First-principles data

Within HSE06, an O vacancy with added NH near the interface of Al2SiO5 on GaN(0001) (0.8 Å into the amorphous Al2SiO5 from interface 1, the Ga face, (0001), of GaN against Al2SiO5) (remark: one site in one model; this method missed its lab check) is found to have an isotropic N-14 hyperfine coupling of the atom with the most spin (charge state +1) of 31.0 MHz.